Computed values

crystal, symmetry, system, functional, remark, result
non-crystalline InGaZnO4, -, "Ga atom (bonded to 5 O; to 4 O without the defect; 2.44 Å from the defect) at interstitial H (charge -1; as a hydroxyl; nearest metals Zn at 2.4 Å, Ga at 2.4 Å, Zn at 2.7 Å, In at 3.1 Å and In at 3.3 Å)", DFT (r2SCAN), "not checked against measurements; a learned potential made the glass; metals trap two of the electrons, and in HSE06 such forms are almost never as stable as charge +1; includes a lasting rearrangement of the glass; without the cell's charged background, about 0.2 eV higher per unit of positive charge; with the core hole its sign may differ", "initial-state Ga 1s binding energy relative to the average for gallium in the defect-free film 0.08 eV; ΔE_B(Ga 1s, initial state) with respect to the same site in the defect-free cell 0.01 eV"
the gas-phase dissociative ionization e⁻ + Mo(O)Et → MoO + C2H5⁺ + 2 e⁻, -, -, r2SCAN-D4//ωB97X-D3(BJ), not checked against measurements, thermochemical threshold at 0 K 10.85 eV
the gas-phase dissociation SiEtCl → SiEt + Cl, -, -, B2GP-PLYP-D3(BJ)//ωB97X-D3(BJ), not checked against measurements, dissociation energy at 0 K 4.48 eV
HfZrO4, Pc, "interstitial N, polar orthorhombic phase, Hf and Zr in alternate (001) planes, charge 0, spin 1/2, about C1 symmetry, nucleus: O with 2 Zr at 2.01 to 2.22 Å and 1 Hf at 2.14 Å, 2.53 Å from the atom with the most spin", hybrid DFT (HSE06), "the sign means little, as η is near 1", e²qQ/h for ¹⁷O 1.62 MHz; quadrupolar asymmetry parameter η_Q 0.92
clean iridium (111) surface, -, "reaction F* + H* → HF (ligand's removal by adsorbed hydrogen; following HF → F* + H*), 1.02 nm² supercell", transition-state theory on r2SCAN+rVV10, not checked against measurements, "log10[k(100 °C)/s⁻¹], starting from the first state of the path 5.6; log10[k(200 °C)/s⁻¹], starting from the first state of the path 7.1; log10[k(300 °C)/s⁻¹], starting from the first state of the path 8.1; log10[k(400 °C)/s⁻¹], starting from the first state of the path 8.8"
unsupported 8-cation-layer HfO2 (100) slab cleaved from the tetragonal P42/nmc phase, -, "indices for (a, b, c) = (3.6, 3.6, 5.2) Å, 1 NH3(ads) per 37 Å² on each side", one-shot HSE06 on r2SCAN+rVV10 orbitals and geometries, this method missed its lab check; it may have no barrier to the lower form; sensitive to the arrangement of H; only metastable; the k-mesh can miss a band edge, ionization energy from the bulk VBM averaged over both surfaces 6.99 eV
"thermal ALD of NiAl on Al/Ni-terminated NiAl(110) from Ni(Me-amd)2, then Al(CH3CH(CH2)CH3)3", -, "doses: 10 Pa for 2 s then 100 Pa for 10 s, with 5 s purges, Me-amd: N,N'-dimethylacetamidinate", a mean-field microkinetic model on RPBE//rev-vdW-DF2 (worse than guessing on published processes), "this model missed its lab check; growth from the precursor alone may be false; the precursor already loosens a ligand as it lands; the model has no sink for the precursor's carbon, so any that stays limits growth; no growth of NiAl, with solid C favoured; that may be false, as this functional puts deposition too far uphill", net growth per cycle (GPC) of Al at 100 °C 0.00 atoms/nm²; net growth per cycle (GPC) of Ni at 100 °C 0.00 atoms/nm²
"EtNH2 adsorbed on hydroxylated monoclinic ZrO2(-111), with 4.5 bridging OH per nm²", -, "undissociated, 0.75 molecules/nm²", HSE06-D3//r2SCAN+rVV10, not checked against measurements, "energy of adsorption, negative when adsorption is favorable -1.41 eV"
Si dangling bond (backed by three Si) with added H near the interface of HfO2/SiO2 on Si(001) (model 2), -, 0.8 Å into the silicon from its upper (001) interface with SiO2 (interface 1), hybrid DFT (HSE06), one site in one model; a lower structure may be missing; this method missed its lab check, "binding energy of H relative to a free H atom (positive if bound), charge state 0 before and after binding 3.45 eV; binding energy relative to an isolated H atom with the Fermi level at the Si valence band maximum (positive = bound) 3.40 eV; hydrogen binding energy referenced to the free atom for a Fermi level in the middle of the silicon band gap (positive when bound) 3.45 eV; binding energy E_b with respect to a free H atom (E_F at the Si CBM, E_b > 0 if bound) 3.13 eV"
RuAl, Pm-3m, In on Ru's site, r2SCAN + defect scattering theory, not checked against measurements, residual resistivity per atomic percent in the dilute limit 6.00 μΩ cm per at.%
"distorted, bare (100) slab of cubic TaN", -, "O atom (bonded to Ta of the surface) of reacted N2O (split into N2 (on Ta) and O (on Ta)), surface concentration Γ = 0.65 nm⁻²", PBEsol ΔSCF on r2SCAN+rVV10 geometries, "not checked against measurements; the thin slab distorts; the surface is metastable, as it has a lower form; the slab is probably too thin, so it may be 0.4 eV off; other products may be lower", ΔBE(O 1s) vs. O bonded to N in N2O(g) (adsorbate-free surface work function Φ added) -8.23 eV
"loss of one H atom from adsorbed CH3CC to the Cu(111) surface, leaving CH2CC* and H*", -, -, optB88-vdW//rev-vdW-DF2, not checked against measurements, "surface reaction energy ΔE, each adsorbate in its own cell 0.76 eV"